1. Cu2SnS3 (space group Imm2), (010) surface, 22.8 Å film: r²SCAN-L (remark: doubtful: it includes the strain energy of another functional's geometry) surface formation energy 0.33 J/m2
2. Ag4Cu (space group P4/nmm, No. 129): HSE06 mean density of states in a window of roughly ±0.2 eV centred on E_F 0.240 states/eV per atom
3. Sc5In3N8 (space group Pmmm), neutral N vacancy (site 1 of 4), 32-atom cell, from the pure elements: r²SCAN E_form 2.30 eV
4. Au3Cu7 (space group P-1, No. 2), neutral Cu on the Au site (next to 2 Au and 10 Cu), Cu-rich limit, 30-atom supercell: r²SCAN E_form 0.10 eV
5. (100) Ca2Pd2Bi surface (space group P4/mbm, No. 127), 3.9 Å thick layer: PBEsol work function φ 2.91 eV
6. Ba3Pd3GaSi2Ge6 (space group Fmm2, No. 42): PET-OMAD-S (machine-learned potential) polycrystalline transverse sound velocity 2.373 km/s, Debye characteristic temperature from elastic data 286.1 K
7. Ti7VC4 (space group R3m, No. 160): PET-OMat-S (machine-learned potential) C44 51.21 GPa, Poisson's ratio (Voigt–Reuss–Hill average) 0.312
8. Zr2TiC (space group P-6m2, No. 187), N incorporated on the C sublattice, substitution level 1/8: PBEsol (remark: doubtful: the average over energy may be far from the value at the Fermi level itself, and can even change the other way) mean density of states in a window of roughly ±0.4 eV centred on E_F 0.855 states/eV per atom